DFT results

Formula & Space group & Method & Result \\
\hline
C15H10Cl3NO2 & P-1 & r²SCAN+rVV10 & VB1–VB2 splitting 0.15 eV \\
Zr7As2P2 & Imm2 & r2SCAN & plasma energy ħω_p 2.41 eV; root mean square (RMS) electron velocity on the Fermi surface 3.05 ×10⁵ m/s; product of electrical resistivity ρ and carrier mean free path λ 27.0 ×10⁻¹⁶ Ω m²; smallest intraband plasma frequency 1.71 eV; ħω_p (max) 2.93 eV; ρλ product along the best axis 18.3 ×10⁻¹⁶ Ω m² \\
Zr₂RhZn & Amm2, no. 38 & r2SCAN & reflectivity (450 nm) 47 %; reflectivity (550 nm) 55 %; reflectivity (633 nm) 59 %; reflectivity (650 nm) 60 % \\
Ba₃InGaSn₂ & Imm2, no. 44 & r2SCAN & heat of formation -0.74 eV atom⁻¹ \\
Ba₂CuZn₂ & C2/m, no. 12 & r2SCAN & shear modulus G 7.9 GPa; elastic modulus 21.6 GPa; Poisson ratio (ν) 0.36; ρ_calc 5.18 g/cc; incompressibility K 25.4 GPa; universal anisotropy factor A_U 0.29 \\
MnFeRh14 & P4/mmm & r2SCAN & net magnetization 0.00 μB/atom \\
IrIn₆Sb₂ & P6̄2m, no. 189 & r²SCAN+rVV10 & Fermi-level DOS including spin-orbit effects 0.35 per eV per atom \\
SrRu(BO3)2 & R-3 & r2SCAN & ⟨q_Bader⟩(Sr) 1.70 e; ⟨q_Bader⟩(Ru) 1.99 e; ⟨q_Bader⟩(B) 2.41 e; ⟨q_Bader⟩(O) -1.42 e \\